Computed values

[OFR2] cubic intermetallic NbRhSn (F-43m), +0.75% uniaxial strain along [111]: calculated direct gap E_g,dir = 1.003 eV
[HISS] tetragonal Ca2InO3F (P4/nmm): calculated direct gap E_g,dir = 5.720 eV, harmonic average of the effective mass of holes over crystal directions = 0.742 m_0